Simulation summary

Within r²SCAN, a neutral Si vacancy (site 1 of 9) in Si3C (P3m1) (36-atom cell) is found to have a density of electronic states g(E) within roughly 0.4 eV on either side of the Fermi level of 0.140 states/eV per atom. The point defect V_{Mn}× in Cs1 Mn2 P2 (I4/mmm) (supercell size: 25 atoms) was studied in r²SCAN (remark: doubtful: the run may have ended in a false, metastable or unconverged electronic or spin state), where its density of electronic states g(E) within roughly 0.4 eV on either side of the Fermi level equals 0.455 states/eV per atom, its spin polarization around the Fermi energy equals -35.24 %, its net spin magnetisation per cell equals 18.28 μB and its highest spin moment of any atom equals 2.104 μB. Within PBEsol, Al1 C1 Ta1 Ti1 (P3̄m1) is found to have a density of electronic states g(E) within roughly 0.4 eV on either side of the Fermi level of 0.320 states/eV per atom. As3 Ga1 Ti2 (P6̄m2) was studied in PBEsol, where its density of electronic states g(E) within roughly 0.4 eV on either side of the Fermi level equals 0.604 states/eV per atom. Within GFN1-xTB (tight binding), the point defect S_{Se} (4-fold site) in Se4 Ti3 (P6₃/m) (site fraction 1/16) (remark: doubtful: it relaxed to a cell whose proportions differ from the given one's by over 8%) is found to have a density of electronic states g(E) within roughly 0.4 eV on either side of the Fermi level of 2.364 states/eV per atom. Within RPBE+SOC, MnP-type NiSi (Pnma) is found to have a density of electronic states g(E) within roughly 0.4 eV on either side of the Fermi level of 0.267 states/eV per atom. Within PBE+D3(BJ), P substituting for Ge in Si4Ge3C (P-43m) (1 in 12) is found to have a density of electronic states g(E) within roughly 0.4 eV on either side of the Fermi level of 0.134 states/eV per atom. Within PBEsol, the point defect V_{Co}× in Co1 Pd1 (R3̄m) (supercell size: 32 atoms) is found to have a density of electronic states g(E) within roughly 0.4 eV on either side of the Fermi level of 1.199 states/eV per atom, a spin polarization around the Fermi energy of -68.59 %, a net spin magnetisation per cell of 32.32 μB and a highest spin moment of any atom of 1.902 μB. Within PBEsol, the point defect N_{O} (next to 2 Ir and 1 Ru) in Ir1 O4 Ru1 (Cmmm) (-1.5% biaxial strain in the (100) plane ({110} in the parent tetragonal cell), 1/16 doping) is found to have a density of electronic states g(E) within roughly 0.4 eV on either side of the Fermi level of 0.481 states/eV per atom. ordered Mg₃SbP₀.₅As₀.₅ (C2/m) was studied in PBE, where its density of electronic states g(E) within roughly 0.4 eV on either side of the Fermi level equals 0.164 states/eV per atom. Sb substituting for P (site 2 of 2) in Ti2P (P31m) (1 in 9) was studied in PBE (remark: doubtful: the average over energy may be far from the value at the Fermi level itself, and can even change the other way), where its density of electronic states g(E) within roughly 0.4 eV on either side of the Fermi level equals 0.759 states/eV per atom. The point defect Cd_{Al} (next to 4 Ag and 8 Al) in Ag3 Al4 (I4/mmm) (site fraction 1/20) was studied in r²SCAN, where its density of electronic states g(E) within roughly 0.4 eV on either side of the Fermi level equals 0.291 states/eV per atom.